Simulation summary

compound  space group  system  method  remark  result
rhombohedral yttrium oxyfluoride  R$\bar{3}$m  N-on-O substitution  r2SCAN meta-GGA  this charge state isn't settled  nearest-neighbour N–O distance, charge state +5 1.26 Å; N dopant offset from the lattice site at q = +5 1.42 Å; nearest-neighbour N–O distance, charge state +4 1.35 Å; N dopant offset from the lattice site at q = +4 2.48 Å; nearest-neighbour N–O distance, charge state +2 1.40 Å; N dopant offset from the lattice site at q = +2 0.49 Å
tetragonal lead titanate  P4mm  N-on-O substitution, substitutional on Wyckoff letter c (multiplicity 2), titanium coordination number 2, mean neighbour distance 1.97 Å  HSE06 hybrid DFT  -  nearest-neighbour N–O distance, charge state +5 1.23 Å; N dopant offset from the lattice site at q = +5 2.01 Å